amorphous In-Ga-O with In:Ga = 2:1, O atom (neighbours Ga at 1.87 Å (which has 4 O), Ga at 1.92 Å (5 O), In at 2.10 Å (6 O); 2.48 Å from the defect) at an O vacancy (charge +2; the missing O was bonded to 1 In and 2 Ga; nearest metals Ga at 2.1 Å, In at 2.2 Å, Ga at 2.6 Å, Ga at 2.8 Å and In at 3.6 Å), 1 eV broadening, energy scale calibrated to ZnO's measured peak | LAK with a full core hole on r2SCAN geometries (remark: such values missed their lab check; a learned potential made the glass; includes a lasting rearrangement of the glass) | O K-edge onset energy (σ = 0.25 Mb) 532.06 eV | spectral centroid Ec of the oxygen K-edge absorption in the range 528 to 548 eV 538.71 eV | energy position of peak 1 of 3 in the O K-edge X-ray absorption near-edge structure 534.2 eV | O K-edge absorption peak energy (2nd of 3 peaks) 538.7 eV | E_peak (O K-edge absorption, peak 3 of 3) 542.0 eV
hydroxylated (001) surface of monoclinic HfO2 with 7.6 bridging OH groups per nm², band of the bend of OH bonded to two Hf (the highest in wavenumber of 4 such; 3 modes per cell) at the reacting site before the step O-H* + (O)2HfCl2* → (O)3HfCl* + HCl (earlier: HfCl4 binds at O-H and loses Cl as HCl, then the grafted group loses Cl as HCl to another O-H; one surface proton had also moved), 1.1 nm² cell | r2SCAN+rVV10 (remark: such values missed their lab check in r2SCAN+rVV10) | position of the band's lowest-lying mode in the harmonic approximation 1137 cm-1 | position of the band's highest-lying mode in the harmonic approximation 1168 cm-1
Ge vacancy near the SiO2 interface with fully relaxed (001)-oriented Si0.25Ge0.75, 4.7 Å into the Si0.25Ge0.75 from interface 2, at a site bonded to 3 Ge + 1 Si | hybrid DFT (HSE06) (remark: one site in one model) | net spin moment of the cell at charge 0 0.00 Bohr magnetons | shortest Ge-Ge distance across the vacancy in charge state 0 3.19 Å
non-polar orthorhombic (Pbcn) HfO2 with Be on 3.12% of the cation sites and compensating vacancies on 1.56% of the O sites, clamped to the polar phase's (111) plane at +2% biaxial strain, in its own lowest orientation, one quasi-random Hf31BeO63 cell | r2SCAN+rVV10 | average Bader charge per Be atom 1.76 e | average Bader charge per Hf atom 2.73 e | average Bader charge per O atom -1.37 e
an O vacancy with added H near the interface of monoclinic HfO2(001) on amorphous SiO2, 1.5 Å into the monoclinic HfO2 from interface 1 | TASK (remark: one site in one model; a metastable level in HSE06; the same calculation in HSE06 missed its lab check) | +1/0 transition energy with respect to the valence-band top of monoclinic HfO2 4.18 eV
amorphous In-Ga-Zn oxide (In:Ga:Zn = 1:4:1), Ga atom (neighbours O at 1.82, 1.83, 1.85 and 1.88 Å; nearest metal Zn at 2.76 Å; 3.68 Å from the defect) at interstitial H (charge +1; as a hydroxyl; nearest metals Ga at 2.4 Å, Ga at 2.4 Å, Zn at 2.4 Å, Ga at 2.8 Å and Zn at 3.1 Å) | HSE06 ΔSCF on r2SCAN geometries (remark: not checked against measurements; a learned potential made the glass; without the cell's charged background, about 0.2 eV higher per unit of positive charge) | gallium 2p core-level binding energy minus its mean value in the film without defects 0.23 eV
rhombohedral LaAlO3 (R-3c), migration of the In interstitial, path: the lowest for long-range travel within one plane, charge +1 | hybrid DFT (HSE06) (remark: depends on the cell's size; not checked against measurements) | activation barrier for hopping 1.08 eV
non-crystalline In–Ga–Zn oxide with [In]:[Ga]:[Zn] = 2:1:2, O atom (bonded to 2 In and 1 Zn; 3.06 Å from the defect) at an O vacancy (charge +2; the missing O was bonded to 2 In, 1 Ga and 1 Zn; nearest metals Ga at 1.6 Å, Zn at 1.9 Å, In at 2.5 Å, In at 2.7 Å and In at 3.3 Å) | DFT (r2SCAN) (remark: such values missed their lab check; a learned potential made the glass; includes a lasting rearrangement of the glass) | ¹⁷O QCC (C_Q) 5.19 MHz | EFG tensor asymmetry 0.74